Simulation summary

LAK on r2SCAN geometries run on amorphous InGaZnO4 cooled from the melt at 3 K/ps, Ga atom (bonded to 4 O; 3.84 Å from the defect) at an O vacancy holding one H (charge +1; as H on metal; the missing O was bonded to 1 In, 1 Ga and 2 Zn; nearest metals Zn at 1.8 Å, In at 2.2 Å, Zn at 2.3 Å, Zn at 3.0 Å and Ga at 3.1 Å) (remark: such values missed their lab check; a learned potential made the glass) finished: C_Q (e²qQ/h) of ⁷¹Ga = 7.4 MHz
LAK on r2SCAN geometries run on amorphous Ga2O3, Ga atom (bonded to 4 O at 1.81 to 1.94 Å), defect-free, quenched sample 3 (remark: such values missed their lab check; a learned potential made the glass) finished: C_Q (e²qQ/h) of ⁷¹Ga = 22.5 MHz